Compound, Space group, System, Method, Remark, Lowest q = 0 optical phonon frequency ν_opt (minus sign if imaginary) [cm⁻¹]
WSeTe, -, 2D sheet, PBE, -, 136.0
Cu3TeS3Cl, R3m, +0.5% biaxial strain in the (11-20) plane, PBE, -, 54.39
In2Ga3Sc3N8, Pm, -, PET-OMAD-S (machine-learned potential), -, 80.15
Li6SiWTe8, P-42m, -, PET-OMAD-S (machine-learned potential), -, -26.56
wurtzite GaP, P6_3mc, uniaxial strain ε = -0.5% along [11-20], GFN1-xTB (tight binding), -, 71.52
VNF, Cmmm, -, MACE-MPA-0 (machine-learned potential), not the ground state, -263.8
Cu2O, Pn-3m, -, PBE, -, 68.84
LiAuS2, C2/c, -, SevenNet-0 (machine-learned potential), -, 62.56
GaAl3Sb2As2, Pm, +1% uniaxial strain along [010], PET-OMat-S (machine-learned potential), -, 53.06
VWC2, Pmm2, -, PET-MAD-S 1.6 (machine-learned potential), -, 229.3
SiBr3, C2/m, sheared by +1.12% between the [100] and [010] axes, CHGNet 0.3.0+D3(BJ) (machine-learned potential), -, 13.70
AlN, Fm-3m, "(001) biaxial strain, ε = -3%", PET-MAD-S 1.6+D3(BJ) (machine-learned potential), -, 342.2